## delta′-dititanium nitride(001) surface, 4.4 Å slab
rev-vdW-DF2 results
remark: doubtful: it includes the strain energy of another functional's geometry
γ_surf: 1.97 J m⁻²

## SnGeH, ultrathin sheet
DFT-PBE results
unit cell dimension a: 4.388 Å
unit cell dimension b: 6.206 Å
out-of-plane distance between the outermost atoms: 9.359 Å

## trigonal strontium digermanide(11-20) surface, 10.3 Å slab
DFT-HSE06 results
calculated energy band gap: 0.00 eV

## NiCdSn2 [P-3m1]
PET-OMat-S (machine-learned potential) results
minimum optical phonon frequency ω_min at the Γ point (imaginary modes negative): 77.43 cm-1

## Ba2HfZrO6 [P4/mmm], Nb substituting for Hf, 1 out of 4
DFT-PBEsol results
ΔE_sub: 2.81 eV

## VNbC2 [C2/m]
PET-OMAD-S (machine-learned potential) results
bulk elastic modulus: 282 GPa

## In9AlGa2Se12 [P31m]
MACE-MPA-0+D3(BJ) (machine-learned potential) results
formation energy: -0.52 eV/atom

## TiIrO4 [Cmmm], neutral O vacancy (next to 2 Ir and 1 Ti), cell size N_atoms = 24
revPBE results
mean density of states in a window of roughly ±0.4 eV centred on EF: 0.435 states/eV per atom